Calculated properties

1. Sn₄MoS₁₀ (No. 164): PBEsol density of states within about 0.4 eV of the Fermi level 0.230 states/eV per atom
2. Sn₂CdMgO₄ (No. 156): SCAN density of states within about 0.4 eV of the Fermi level 0.165 states/eV per atom
3. Zr3NbMo2N6 (Cm), +1% biaxial strain in the (010) plane: r2SCAN density of states within about 0.4 eV of the Fermi level 0.244 states/eV per atom, energy relative to the unstrained cell 4.052 meV/atom, mean in-plane stress, positive in tension 5.741 GPa
4. Ti₃NbO₈ (No. 10): r2SCAN (remark: doubtful) density of states within about 0.4 eV of the Fermi level 0.332 states/eV per atom